Simulation summary

| Compound | Symmetry | System | Functional | Remark | Result | measured |
|---|---|---|---|---|---|---|
| Ti3W4(100) | Fmm2 | 7.9 Å thick layer | AM05 | - | computed band-gap energy 0.00 eV | - |
| NiCuZnAl | P4mm | Sn_{Al} center, substitution level 1/8 | DFT-r2SCAN | - | length of lattice vector a 2.928 Å; unit cell dimension c 5.786 Å; mean distance between the dopant and its 14 nearest neighbours 2.747 Å; change in average atomic volume 2.064 % | - |
| BaMgS2(001) | Pnma | 13.8 Å thick layer | MACE-MPA-0+D3(BJ) (machine-learned potential) | - | surface energy γ 0.75 J m-2 | - |
| Pt2Te3 | C2/m | Ge_{Pt} center (next to 3 Pt and 3 Te), substitution level 1/12 | DFT-r2SCAN | - | energy of substitution 1.36 eV | - |
| SnGe3 | Imm2 | - | PET-MAD-S 1.6 (machine-learned potential) | - | formation energy from the elements 0.07 eV/atom | - |
| Tl2HfSe3 | P21/m | - | rVV10 | - | hole effective mass (harmonic mean over directions) 0.322 m₀ | - |
| LaSeCl(100) | Pnma | 15.0 Å thick layer | DFT-HSE06 | - | ionisation energy 6.34 eV | - |
| Ti4Co7Ge6 | Im-3m | Sn_{Co} center (6-fold site), substitution level 1/14 | DFT (LDA) | doubtful | net spin magnetization integrated over the cell 0.025 μ_B | - |
| Hf6InN(11-20) | R-3 | 8.4 Å thick layer | DFT-r2SCAN | - | surface energy γ 2.08 J m-2 | - |
| PbCdSnTe3(010) | Imm2 | 12.6 Å thick layer | sX-LDA | - | computed band-gap energy 0.22 eV | - |
| C15 ZrMo2 | Fd-3m | - | DFT (LDA) | - | near-Fermi-level density of states (DOS, window half-width ≈ 0.4 eV) 0.652 states/eV per atom | - |
| TiCo4Au | F-43m | Ag_{Au} center, substitution level 1/4 | DFT-r2SCAN | doubtful | energy of substitution 0.62 eV | - |
| Ta2IrAl3(10-10) | P63/mmc | 4.4 Å thick layer | DFT-PBEsol | - | surface energy γ 2.25 J m-2 | - |
| Sc8SnSb5 | I-4 | - | optPBE-vdW | - | near-Fermi-level density of states (DOS, window half-width ≈ 0.4 eV) 0.961 states/eV per atom | - |
| LiAuP2(010) | C2/m | 8.0 Å thick layer | DFT-HSE06 | doubtful | work function φ 4.97 eV | - |
| MnNi2(001) | I41/amd | 10.8 Å thick layer | DFT-PBEsol | doubtful | spin polarization around the Fermi energy 35.09 % | - |
| Ba2AgIn2 | C2/m | - | HISS | - | computed band-gap energy 0.00 eV | - |
| InSiTe3 | C2/m | - | rVV10 | - | atomic volume 32.7 A^3/atom | - |
| TaN | I41md | O substituting for N, 1 in 18 | DFT (LDA) | doubtful: the k-points may have missed a band edge, or a crossing of bands | computed widest gap in the density of states around E_F 0.552 eV; computed HOMO-LUMO energy gap ΔE_HL 0.000 eV | undoped TaN (ε, hexagonal, P-62m): band gap = 0 eV (a metal, no gap) |
| AgIn3 | Pm-3m | neutral In vacancy (10-fold site), 24-atom cell, In-rich | DFT-PBEsol | doubtful | ΔE_f 0.22 eV | - |
| Pt4Ni4Ga | - | slab cut parallel to the (100) plane, slab thickness of about 8 Å, indexed in the ordered cell, Ni atoms nearest the surface replaced with Fe | DFT-HSE06 | doubtful | work function φ 4.25 eV | - |
| Ra4Mg4Sb3PH4 | P3m1 | - | DFT-PBEsol | - | atomic volume 25.1 A^3/atom | - |
| MgScHf | - | (100) film, about 8 Å thick | DFT-HSE06 | - | work function φ 3.24 eV | - |
| In5PAs4 | Imm2 | (100) surface, 8.6 Å film | MS0 | - | electron affinity 3.94 eV | - |